Simulation summary

bare (101) surface of anatase TiO2, surface Ti atom (bonded to 5 O, and to Cl of the adsorbate; 0.8 Å below the adsorbate-free surface's top heavy atom; one of 2 alike) beside intact adsorbed SiHCl3, θ = 0.86 nm⁻² by r2SCAN+rVV10 (remark: at best metastable, as a reacted form is lower) => d_min(Ti–O) 1.79 angstrom, length of the longest titanium–oxygen bond 2.03 angstrom, surface–adsorbate Ti–Cl bond length 2.97 angstrom